According to r2SCAN meta-GGA, the (211) surface of Zn4P6N12S (I-43m) (ending in half a plane of N over 2 P) has a work function Φ of 6.2 eV. At the r2SCAN meta-GGA level, the (101̄0) surface plane of Pt₂ZrAl (P6₃/mmc) (terminated by 2 Al, with Pt₂Zr beneath) shows a work function Φ of 4.2 eV. In the lab, W (Im-3m) shows a work function of 4.6 eV ((111) face, clean substrate before CO adsorption). At the r2SCAN meta-GGA level, the (111) surface of W (Pm-3n) (ending in half a plane of W over 3 W) shows a work function Φ of 4.3 eV. At the r2SCAN meta-GGA level, the (010) surface of Ag3SnP7 (P21/m) (ending in half a plane of AgSnP over Ag) shows a work function Φ of 4.7 eV.